Calculated properties

At the ωB97M-V/C-PCM//B3LYP-D4 level, the H₃PO₄-induced splitting of the Si–N bond in a water-solvated silicon nitride cluster (Si(OH)₃-NHSiH₃) (plus 4 explicit H2O, etchant conc. 1 M, proceeding associatively) (remark: this method missed its lab check) shows a relative Gibbs energy of the pre-reactive complex (25 °C, separated reactants as zero) of 25.8 kJ/mol, a G_rel of the 1st TS (forming Si–O bond, 25 °C, zero at separated reactants) of 37.0 kJ/mol, a free energy of the adduct intermediate relative to the isolated reactants at 25 °C of 14.2 kJ/mol, a ΔG of TS2 vs. separated reactants (Si–N cleavage, 25 °C) of 29.1 kJ/mol and a Gibbs energy ΔG of the post-reactive complex relative to the reactants at infinite separation (25 °C) of -29.4 kJ/mol.
According to LC-ωPBE-D3(BJ)/SMD//B3LYP-D4, Si cluster model Si(OH)₃-Si(SiH₃)₃ undergoing Si-Si oxidation by aqueous peroxyacetic acid (extra explicit H2O: 3, etchant: 1 mol/L, reaction type: multistep oxidation) (remark: this method missed its lab check) has a relative Gibbs energy of the pre-reactive complex (25 °C, separated reactants as zero) of 13.6 kJ/mol, a Gibbs free energy of the first transition state (Si-O bond formation and H transfer) relative to the separated reactants at 25 °C of 72.9 kJ/mol, a relative free energy ΔG of the adduct IM1 at 25 °C (separated reactants taken as zero) of 69.8 kJ/mol, a G_rel of intermediate 2 (adduct, 25 °C, reference: reactants at infinite separation) of 50.5 kJ/mol, a ΔG of TS3 relative to separated reactants (Si–O formation, Si–Si and O–O scission, H transfer, 25 °C) of 84.3 kJ/mol and a Gibbs energy ΔG of the post-reactive complex relative to the reactants at infinite separation (25 °C) of -495.6 kJ/mol.
According to ωB97M-V/SMD//B3LYP-D4, the aqueous cleavage of the Si-N bond of Si(NHSiH3)F2-NHSiH3 (a cluster model of silicon nitride) by F⁻ with NH4⁺ (3 further explicit waters, etchant at 1 mol/L, its parts already together, associative path) (remark: this method missed its lab check) has a relative Gibbs energy of the pre-reactive complex (25 °C, separated reactants as zero) of 21.5 kJ/mol, a G_rel of the 1st TS (forming Si–F bond, 25 °C, zero at separated reactants) of 28.0 kJ/mol, a relative free energy ΔG of the adduct IM1 at 25 °C (separated reactants taken as zero) of -13.3 kJ/mol, a ΔG of TS2 vs. separated reactants (H transfer, 25 °C) of 21.9 kJ/mol, a G_rel of intermediate 2 (adduct, 25 °C, reference: reactants at infinite separation) of 9.2 kJ/mol and a Gibbs energy ΔG of transition state 3 (silicon–oxygen bond formation) at 25 °C with respect to the reactants at infinite separation of 38.8 kJ/mol.
According to r2SCAN-D4/SMD//B3LYP-D4, the wet-etch step in which HF in water breaks the Si–Si bond of the SiH₃-SiH₃ model of silicon (microsolvated with 1 extra H2O, 1 mol·L⁻¹ etchant, adduct-free direct route) (remark: this method missed its lab check) has a relative Gibbs energy of the pre-reactive complex (25 °C, separated reactants as zero) of 26.3 kJ/mol and a Gibbs energy ΔG of the post-reactive complex relative to the reactants at infinite separation (25 °C) of -57.1 kJ/mol.
According to LC-ωPBE-D3(BJ)/SMD//B3LYP-D4, Si-C oxidation in Si(OH)₂F-CH₃ (carbon-doped oxide low-k cluster model) by H₂O₂ with F⁻, aqueous (+3 explicit H2O, [preassociated etchant] = 1 M, stepwise oxidation) (remark: this method missed its lab check) has a relative Gibbs energy of the pre-reactive complex (25 °C, separated reactants as zero) of 6.3 kJ/mol, a Gibbs free energy of the first transition state (Si-O bond formation and 2 H transfers) relative to the separated reactants at 25 °C of 60.0 kJ/mol, a free energy of the adduct intermediate relative to the isolated reactants at 25 °C of 58.5 kJ/mol, a ΔG of TS2 relative to the separated reactants (C–O formation, Si–C and O–O cleavage, H transfer, 25 °C) of 169.1 kJ/mol and a Gibbs energy ΔG of the post-reactive complex relative to the reactants at infinite separation (25 °C) of -321.7 kJ/mol.
At the DLPNO-CCSD(T)/CBS//B3LYP-D4 plus ωB97M-V/SMD solvation level, the oxidative attack of aqueous ClO⁻ on the Ge–Si bond of the GeH₂(OH)–SiH₃ cluster model of SiGe (extra explicit H2O: 3, etchant: 1 mol/L, reaction type: multistep oxidation) (remark: this method missed its lab check) shows a relative Gibbs energy of the pre-reactive complex (25 °C, separated reactants as zero) of 24.9 kJ/mol, a free energy of the adduct intermediate relative to the isolated reactants at 25 °C of 41.7 kJ/mol, a second-transition-state Gibbs free energy relative to the reactant asymptote, Si-O forms, Ge-Si breaks and O-Cl breaks, 25 °C of 51.9 kJ/mol and a Gibbs energy ΔG of the post-reactive complex relative to the reactants at infinite separation (25 °C) of -411.5 kJ/mol.
According to PBE0-D3(BJ)/SMD//B3LYP-D4, the aqueous cleavage of the Sn-O bond of Sn(OH)₃-OGa(OH)₂(H₂O) (a cluster model of an oxide of In, Ga, Zn or Sn, such as IGZO or ITO) by H₃PO₄ (with 3 extra explicit water molecules and 1 M etchant, route where the new group first attaches to the metal) (remark: this method missed its lab check; includes the metal's uptake of water; the metal may hold too few waters; forms with a further bridge, which can be much lower, were left out) has a relative Gibbs energy of the pre-reactive complex (25 °C, separated reactants as zero) of -67.4 kJ/mol, a G_rel of the 1st TS (forming Sn–O bond, 25 °C, zero at separated reactants) of -44.6 kJ/mol, a Gibbs free energy of the intermediate (bond intact, new non-water ligand on the metal) relative to the separated reactants at 25 °C of -101.1 kJ/mol, a ΔG‡ of TS2 (Sn–O scission with 2 H transfers, 25 °C) measured from the separated reactants of -39.7 kJ/mol and a Gibbs energy ΔG of the post-reactive complex relative to the reactants at infinite separation (25 °C) of -77.4 kJ/mol.
At the ωB97M-V/SMD//B3LYP-D4 level, the aqueous cleavage of the Ge-O bond of Ge(OH)3-OSiH3 (a cluster model of SiGe's oxide) by F⁻ (2 further explicit waters, etchant at 1 mol/L, associative path) (remark: this method missed its lab check) shows a relative Gibbs energy of the pre-reactive complex (25 °C, separated reactants as zero) of 2.4 kJ/mol, a G_rel of the 1st TS (forming Ge–F bond, 25 °C, zero at separated reactants) of 8.7 kJ/mol, a free energy of the adduct intermediate relative to the isolated reactants at 25 °C of -13.3 kJ/mol, a ΔG of TS2 vs. separated reactants (Ge–O cleavage, 25 °C) of 43.9 kJ/mol and a Gibbs energy ΔG of the post-reactive complex relative to the reactants at infinite separation (25 °C) of 0.0 kJ/mol.